Computed values

crystal	system	method	change in the cation's energy on relaxing from the neutral's geometry [eV]
gaseous Ge(NMe2)4	name: tetrakis(dimethylamino)germane	ωB97M-V//ωB97X-D3(BJ)	-0.44